crystal & functional & remark & substitution energy (Hf taken from solid Hf, Nb returned to solid Nb) [eV] & segregation energy (from the like site 4.1 Å deep, negative if this site is favored) [eV] \\
\hline
Hf in place of one Nb atom 1.2 Å below the Si-terminated NbSi2(10-12) surface & r2SCAN+rVV10 on rescaled rev-vdW-DF2 geometries & the same calculation in rev-vdW-DF2 missed its lab check on pure metals & -0.01 & -0.32 \\